First-principles data

HgCd<sub>3</sub>MgTe<sub>5</sub> in R3m, no. 160, arsenic substitutional on tellurium (As<sub>Te</sub>) (next to 3 Cd and 1 Mg), substitution level 1/20
functional: HSE06 hybrid DFT
theoretical largest E<sub>g</sub> near the Fermi energy: 1.052 eV
theoretical E<sub>LUMO</sub> − E<sub>HOMO</sub>: 0.000 eV

Zn<sub>2</sub>Ir<sub>4</sub>TiHf in P4/mmm, no. 123, neutral zinc vacancy (V<sub>Zn</sub>) (site 1 of 2), 32 atoms per supercell
functional: HSE06 hybrid DFT
average DOS within approximately ±0.4 eV of the Fermi level: 0.196 states/eV per atom

zinc orthosilicate (Zn<sub>2</sub>SiO<sub>4</sub>) in I-42d, no. 122, indium substitutional on silicon (In<sub>Si</sub>), substitution level 1/4
functional: WC
total spin magnetic moment of the cell: 1 Bohr magnetons
largest local magnetic moment (spin contribution): 0.123 Bohr magnetons

NbRu2Al in Fm-3m, Co substituting for Ru, 1 in 16
functional: r2SCAN meta-GGA
remark: doubtful
average DOS within approximately ±0.4 eV of the Fermi level: 0.243 states/eV per atom

HgFeO in C2/m, no. 12
functional: GGA-PBEsol
lowest optical phonon frequency at Γ (imaginary shown as negative): 48.74 1/cm

B20 AlPt in P2<sub>1</sub>3, no. 198, copper substitutional on aluminum (Cu<sub>Al</sub>), substitution level 1/16
functional: r2SCAN meta-GGA
substitutional energy: 2.14 eV

Ru<sub>3</sub>MoGe<sub>4</sub> in R3, no. 146
functional: SCAN+rVV10
theoretical VBM–CBM gap: 0.00 eV

Sn<sub>3</sub>Si<sub>5</sub>CGe<sub>7</sub> in Cm, no. 8, neutral silicon vacancy (V<sub>Si</sub>) (site 3 of 5), 48 atoms per supercell
functional: GGA-PBEsol
average DOS within approximately ±0.4 eV of the Fermi level: 0.178 states/eV per atom

Ir<sub>6</sub>CrTi in P-6m2, no. 187, neutral chromium-on-iridium antisite (Cr<sub>Ir</sub>) (site 2 of 2), 24 atoms per supercell
functional: optPBE-vdW
average DOS within approximately ±0.4 eV of the Fermi level: 0.694 states/eV per atom
spin polarization near the Fermi level: -2.60 %
total spin magnetic moment of the cell: 1.346 Bohr magnetons
largest local magnetic moment (spin contribution): 1.878 Bohr magnetons

HfSr<sub>6</sub>O<sub>8</sub> in Fm-3m, no. 225
functional: HSE06 hybrid DFT
remark: doubtful: it includes the strain energy of another functional's geometry
ΔE<sub>f</sub>: -3.03 eV/atom

CsO in Cmce, (110) surface, 13.3 Å film
functional: HSE06 hybrid DFT
IP: 2.59 eV

CuC4N2H4Cl2, sheet
functional: DFT-LDA
EA: 5.25 eV